Compound & Symmetry & Case & Method & Remark & Isotropic HFCC for ¹³C [MHz] & Axial component b of the carbon-13 hyperfine tensor (A∥ = a + 2b) [MHz] & Site spin magnetisation (Voronoi-cell integration) [electrons] \\
\hline
4H-SiC & - & complex of a vanadium atom occupying a Si lattice site and the F interstitial, 4H polytype, charge -1, spin 1/2, on the hexagonal site of Si, about Cs symmetry, nucleus: C with 3 Si at 1.83 to 1.90 Å and 1 V at 2.03 Å, 2.03 Å from the atom with the most spin, mean of 3 alike & DD-PBE0 on HSE06 geometries & a mean over unlike nuclei or directions & -16.7 & -1.20 & -0.022 \\
C & Fd-3m & Mg on C's site next to a vacancy of C, charge +1, spin 3/2, about C2h symmetry, nucleus: C with 4 C at 1.54 to 1.56 Å, 4.46 Å from the atom with the most spin, mean of 8 alike & PBEsol on HSE06 geometries & a state with opposed spins is lower; the ground state is unsure; not a gapped ground state in this method & 4.69 & 0.93 & 0.020 \\